First-principles data

formula; space group; case; functional; remark; shear modulus (Hill average) [GPa]; Young's modulus (Hill average) [GPa]; elastic constant C11 [GPa]; elastic constant C12 [GPa]; elastic constant C13 [GPa]; elastic constant C33 [GPa]
Ga2PAs; P-4m2; on the lattice of In2PAs; DFT-LDA; doubtful; 33.96; 71.41; 74.66; -3.03; 7.77; 64.47